{"formula": "surface reaction CH3NC(CH3)NCH_ads → CH3CNCH3_ads + HCN_ads over Ru(10-11)", "xc": "rev-vdW-DF2", "remark": "not checked against measurements", "reaction energy (each species adsorbed separately) [eV]": -0.47}